DFT results

[HISS] cubic LiScIrSb (110) surface [F4̄3m], film thickness 4.5 Å (remark: doubtful: it includes the strain energy of another functional's geometry): surface energy = 1.24 J/m2
[DFT (PBEsol)] GdO2 [C2/m], (010) surface, 7.8 Å film: surface energy = 1.22 J/m2
[vdW-DF-C09] monoclinic La₆C₂N (010) surface [C2/m], film thickness 7.3 Å (remark: doubtful: it includes the strain energy of another functional's geometry): surface energy = 1.15 J/m2
[HSE06 hybrid DFT] Au2Ag8Zn [C2/m], (001) surface, 12.3 Å film (remark: doubtful: it includes the strain energy of another functional's geometry): surface energy = 0.99 J/m2
[r2SCAN meta-GGA] trigonal BaRhBiO₆ (112̄0) surface [P312], film thickness 10.8 Å (remark: doubtful: it includes the strain energy of another functional's geometry): surface energy = 0.70 J/m2
[TM] tetragonal ThAsS (100) surface [P4/nmm], film thickness 4.0 Å (remark: doubtful: it includes the strain energy of another functional's geometry): surface energy = 1.06 J/m2
[r2SCAN meta-GGA] MgSiO₃ post-perovskite (110) surface, film thickness 10.3 Å: surface energy = 1.61 J/m2
[HSE06 hybrid DFT] monoclinic Mg₃HfTi₂N₆ (010) surface [C2/m], film thickness 9.2 Å: surface energy = 2.47 J/m2
[DFT-LDA] tetragonal Ni₃Ge (100) surface [I4/mmm], film thickness 9.0 Å (remark: doubtful: it includes the strain energy of another functional's geometry): surface energy = 2.36 J/m2
[DFT (PBEsol)] rhombohedral InAl₄As₄Sb (112̄0) surface [R3m], film thickness 4.1 Å: surface energy = 0.56 J/m2
[SG4] hexagonal MgTi₅ (112̄0) surface [P6̄m2], film thickness 8.8 Å (remark: doubtful: it includes the strain energy of another functional's geometry): surface energy = 1.83 J/m2
[SevenNet-0 (machine-learned potential)] tetragonal Co₅InAl₄ (110) surface [P4/mmm], film thickness 6.0 Å: surface energy = 1.90 J/m2